Calculated properties

Sb diffusion via vacancies in TiSi2 (titanium disilicide) [#63] (on Si's site, paired with a vacancy of Si, axes a < c < b, rich limits set by the pure elements or spontaneous vacancies, ignoring other compounds) was studied in r2SCAN meta-GGA (remark: this method missed its lab check; diffusion in real samples may be far faster), where its activation energy of diffusion with equilibrium vacancies, Ti-rich equals 0.50 eV and its activation energy of diffusion with equilibrium vacancies, Si-rich equals 1.21 eV.
Os diffusion via vacancies in VN (vanadium nitride) [#187] (on V's site, paired with a vacancy of V, rich limits set by the pure elements or spontaneous vacancies, ignoring other compounds) was studied in optB86b-vdW on r2SCAN geometries (remark: the same calculation in r2SCAN missed its lab check; diffusion in real samples may be far faster), where its activation energy of diffusion with equilibrium vacancies, V-rich equals 7.12 eV and its activation energy of diffusion with equilibrium vacancies, N-rich equals 4.38 eV.
Within PBEsol on r2SCAN geometries, Zr diffusion via vacancies in V2AlC (vanadium aluminum carbide) [#194] (on Al's site, paired with a vacancy of Al) (remark: the same calculation in r2SCAN missed its lab check; an upper bound; diffusion in real samples may be far faster) is found to have an activation energy of diffusion with equilibrium vacancies, referenced to bulk Al of 3.75 eV.
Within optB86b-vdW on r2SCAN geometries, Ag diffusion via vacancies in TiSi (titanium monosilicide) [#62] (on Si's site, paired with a vacancy of Si, axes b < c < a, rich limits set by the pure elements or spontaneous vacancies, ignoring other compounds) (remark: the same calculation in r2SCAN missed its lab check; an upper bound; diffusion in real samples may be far faster) is found to have an activation energy of diffusion with equilibrium vacancies, Ti-rich of 4.05 eV and an activation energy of diffusion with equilibrium vacancies, Si-rich of 5.60 eV.
Cr diffusion via vacancies in Ni2Si (dinickel silicide) [#62] (on Ni's site, paired with a vacancy of Ni, axes b < a < c, rich limits set by the pure elements or spontaneous vacancies, ignoring other compounds) was studied in RPBE on r2SCAN geometries (remark: the same calculation in r2SCAN missed its lab check; diffusion in real samples may be far faster), where its activation energy of diffusion with equilibrium vacancies, Ni-rich equals 2.40 eV and its activation energy of diffusion with equilibrium vacancies, Si-rich equals 1.63 eV.
Si diffusion via vacancies in NbAl3 (niobium trialuminide) [#139] (on Al's site, paired with a vacancy of Al, rich limits set by the pure elements or spontaneous vacancies, ignoring other compounds) was studied in RPBE on r2SCAN geometries (remark: the same calculation in r2SCAN missed its lab check; diffusion in real samples may be far faster), where its activation energy of diffusion with equilibrium vacancies, Nb-rich equals 2.27 eV and its activation energy of diffusion with equilibrium vacancies, Al-rich equals 2.83 eV.
Ge diffusion via vacancies in TiB2 (titanium diboride) [#191] (on Ti's site, paired with a vacancy of Ti, rich limits set by the pure elements or spontaneous vacancies, ignoring other compounds) was studied in PBEsol on r2SCAN geometries (remark: the same calculation in r2SCAN missed its lab check; may not be converged with the cell's size; diffusion in real samples may be far faster), where its activation energy of diffusion with equilibrium vacancies, Ti-rich equals 9.90 eV and its activation energy of diffusion with equilibrium vacancies, B-rich equals 6.51 eV.
Within PBEsol on r2SCAN geometries, Ta diffusion via vacancies in Pd2Si (palladium silicide) [#189] (on Pd's site, paired with a vacancy of Pd, rich limits set by the pure elements or spontaneous vacancies, ignoring other compounds) (remark: the same calculation in r2SCAN missed its lab check; diffusion in real samples may be far faster) is found to have an activation energy of diffusion with equilibrium vacancies, Pd-rich of 3.34 eV and an activation energy of diffusion with equilibrium vacancies, Si-rich of 2.19 eV.